Hf2SiNi4Ge4 (space group Immm) by SOGGA11 → electronic density of states near the Fermi level (within about 0.4 eV) 0.457 states/eV per atom
Zr2FeSi3 (space group P63/mmc) by SOGGA11 → electronic density of states near the Fermi level (within about 0.4 eV) 0.695 states/eV per atom